Computed values

formula; system; method; remark; result
H/4H-SiC(0001) (1 ML, atop Si); "O atom (in OH; bonded to H, and to Si of the surface; donating an H bond to O) of reacted O2 (split into 2 × OH (with H from the slab, on Si)), adsorbate coverage of 1.02 per nm²"; r2SCAN+rVV10; other products may be lower; "bonded O–H distance 0.97 Å; bond length between adsorbate O and surface Si 1.64 Å; H···O distance of the donated hydrogen bond 2.14 Å; Δz above the uppermost heavy atom of the adsorbate-free surface 1.6 Å"
AlN(10-10) surface with every topmost Al capped by one NH2 and every topmost N by one H; "Al atom (in C4H10AlO; bonded to O and C, and to 2 N of the surface) of the adsorbed product of the step N-H* + AlMe2(OiPr) → N-AlMe(OiPr)* + CH4, adsorbate coverage of 1.08 per nm²"; PBEsol ΔSCF on r2SCAN+rVV10 geometries; "not checked against measurements; the product may have lower forms"; Al 2p3/2 core-level shift relative to Al bonded to O and 2 C in gas-phase AlMe2(OiPr) -1.99 eV
the gas-phase dissociation ZrEtCl⁻ → ZrEt + Cl⁻; -; ωB97M-V//ωB97X-D3(BJ); "not checked against measurements; a ground state's spin is unsure"; ΔE_diss(0 K) 2.56 eV
bare monoclinic HfO2(-111); ordered monolayer of the thiol C2H6S (R-SH → RS* + H*, R = ethyl, H* on a surface anion), 2.29 molecules per nm², 1 per cell; rev-vdW-DF2; not checked against measurements; "reaction energy per molecule relative to the uncoated surface and gas-phase molecules (negative = favorable) -1.61 eV; SAM formation energy per area vs the unfunctionalized surface and gas-phase precursor (favorable when negative) -3.7 eV/nm²"
InGaZnO4 (amorphous); "In atom (neighbours O at 2.03, 2.09, 2.11, 2.22 and 2.26 Å; nearest metal Zn at 3.07 Å; 2.07 Å from the defect) at an O vacancy (charge +2; the missing O was bonded to 3 In; nearest metals In at 2.1 Å, In at 2.2 Å, In at 2.2 Å, Zn at 3.0 Å and In at 3.2 Å)"; r²SCAN; "such values missed their lab check, which had only other elements; a learned potential made the glass"; "¹¹⁵In NMR quadrupolar coupling parameter C_Q -213 MHz; quadrupolar asymmetry parameter η_Q 0.57"
(110) face of bare molybdenum; ordered monolayer of the alkyne C14H26 (R-C≡CH → RCC* + ½ H2, R = dodecyl), 4.77 molecules/nm², 1 per cell; BEEF-vdW on rev-vdW-DF2 geometries; "this kind of calculation missed its lab check; such changes were mostly too negative"; ΔWF upon coating -0.70 eV
4H hexagonal SmAlO3; stress-free; HSE06 on r2SCAN+rVV10 geometries; "not checked against measurements; the 4H hexagonal cell's phonons weren't tested"; energy difference ΔE relative to the perovskite structure 494.6 meV per formula unit
Bi-doped polar orthorhombic HfO2 (Pca2₁) with Bi on 6.25% of cation sites and charge-compensating vacancies on 1.56% of O sites; σ = 0, single SQS configuration, Hf30Bi2O63; LDA; not checked against measurements; orientationally averaged ε_∞ 5.29
Gd-doped polar orthorhombic Hf0.5Zr0.5O2 (Pca2₁) with Gd on 6.25% of cation sites and charge-compensating vacancies on 1.56% of O sites; (111) film, +3% biaxial strain, one Hf15Zr15Gd2O63 SQS; r2SCAN+rVV10; -; "⟨Z*⟩ of Gd 4.01 e; ⟨Z*⟩ of Hf 5.22 e; ⟨Z*⟩ of Zr 5.29 e; ⟨Z*⟩ of O -2.63 e"
otherwise H-saturated Ge(110); "reaction SnH3* → SnH* + H2(g) (elimination from an adsorbed fragment; the group's H leaves with one of its own H atoms) at two bonded surface atoms (Ge-SnH3 and Ge-H), 1.36 nm² surface cell"; transition-state theory on r2SCAN+rVV10; "not checked against measurements; a higher saddle may lie on the way; the surface rearranged as it relaxed"; "log10 of the rate constant in s⁻¹ at 300 °C 0.8; log10 of the rate constant in s⁻¹ at 400 °C 2.6; log10 of the rate constant in s⁻¹ at 500 °C 4.0"
Si0.5Ge0.5(100), with OH on each dimer's Si and H on its Ge, on alternate sides of the row; reaction Ge-H* + SiMe3(NMe2) → Ge-SiMe3* + HNMe2 (SiMe3(NMe2) = (dimethylamino)trimethylsilane), 1.22 nm² cell; optB88-vdW//r2SCAN+rVV10; "not checked against measurements; one random arrangement of the alloy"; "final-state energy with products adsorbed, relative to reactants at infinite separation -0.95 eV; reaction energy from the separated reactants to the separated products -0.10 eV; desorption energy of the gaseous by-product 0.85 eV"
gaseous Sn(NCO)4⁺; doublet, cation of: tetrakis(isocyanato)tin; ωB97X-D3(BJ); -; "Hirshfeld atomic charge of Sn 0.95 e; least positive Hirshfeld charge on one isocyanato ligand -0.10 e; most positive Hirshfeld charge on one isocyanato ligand 0.38 e; Sn Hirshfeld spin population 0.02; lowest Hirshfeld spin population on one isocyanato ligand 0.00; highest Hirshfeld spin population on one isocyanato ligand 0.96"
initially bare amorphous Al2O3, after adsorbing 0.9 HCl per nm²; 1.11 nm² cell; r2SCAN+rVV10; "a rebuilt layer, which a real surface needn't reach; one patch of a glass that a learned potential made"; back-bond scission count per cell 1
isolated neutral S–Hg diatomic system; state: lowest found, energy reference: free atoms; scalar-relativistic Hartree-Fock; not checked against measurements; "two-body interaction energy at 1.3 Å separation 39.49 eV; two-body interaction energy at 1.4 Å separation 26.02 eV; two-body interaction energy at 1.5 Å separation 17.04 eV; two-body interaction energy at 1.6 Å separation 11.05 eV; two-body interaction energy at 1.8 Å separation 4.530 eV; two-body interaction energy at 2 Å separation 1.911 eV"
gaseous Ta(NtBu)(NEt2); name: (tert-butylimido)(diethylamido)tantalum; ωB97X-D3(BJ); -; "Hirshfeld atomic charge of Ta 0.27 e; Hirshfeld charge of the tert-butylimido group -0.26 e; sum of Hirshfeld atomic charges over the diethylamido ligand -0.02 e"
gaseous CMe2; name: dimethylcarbon; CCSD(T)//ωB97X-D3(BJ); "not checked against measurements; spin-contaminated"; vertical detachment energy (VDE) of the anion 0.48 eV